crystal  space group  system  functional  calculated bandgap energy [eV]
GdVO4  I41/amd  +1.5% uniaxial strain along [110], other dimensions held  DFT (PBEsol)  2.88